formula; method; remark; result
one In atom on free-standing monolayer 1H-MoS2 with one S vacancy in the upper face, at 4% biaxial tension; rev-vdW-DF2 on r²SCAN+rVV10 geometries; the same calculation in r2SCAN+rVV10 missed its lab check; "most favorable site energy, adatom on the perfect sheet as reference -0.57 eV; ETS for penetration vs. adatom on the pristine sheet 3.88 eV"
one Si guest atom on free-standing monolayer h-BN with a double vacancy (two neighbouring atoms removed); HSE06-D3(BJ) on r²SCAN+rVV10 geometries; "barely checked against measurements; bonds of the sheet break open"; lowest-energy-site energy relative to adsorption on the pristine layer -8.79 eV
one Sr atom on free-standing monolayer 1T-SnS2 with two S vacancies, one in each face and as close as they can be; RPBE on r²SCAN+rVV10 geometries; "the same calculation in r2SCAN+rVV10 missed its lab check; may not be converged"; ETS for penetration vs. adatom on the pristine sheet 1.22 eV
one In atom on a substrate-free 1H-WSe2 single layer with an isolated Se vacancy in the upper atomic plane of Se; RPBE on r²SCAN+rVV10 geometries; the same calculation in r2SCAN+rVV10 missed its lab check; most favorable site energy, adatom on the perfect sheet as reference -1.05 eV